Crystal; Symmetry; System; Method; Difference between the largest and the smallest expansion along the cell's axes, from 300 K to 1600 K, in dynamics under a universal potential [10⁻⁶/K]
orthorhombic perovskite GdGaO3; -; temperature: 1600; PET-OMat; 7.1
Sc3C4; P4/mnc; temperature: 1600; PET-MAD; 3.8
Zr3NbC4; #166; temperature: 1600; PET-MAD; 0.2
Hf2Al4C5; #166; temperature: 1600; PET-MAD; 1.2
FeAl3Si2; Pbcn; temperature: 1600; PET-MAD; 3.5
Ca2Rh3Sb; #166; temperature: 1600; PET-MAD; 5.5
Nb3AlC; #63; temperature: 1600; PET-MAD; 6.9
NbV2C2; #166; temperature: 1600; PET-MAD; 4.9
V3C2; Cmcm; temperature: 1600; PET-MAD; 6.0
ScTaN2; #194; temperature: 1600; PET-MAD; 1.1
ZrNb5C4; C2/m; temperature: 1600; PET-MAD; 5.0
VMoC; P3m1; temperature: 1600; PET-MAD; 3.6
C54 TiSi2; Fddd; temperature: 1600; PET-MAD; 2.6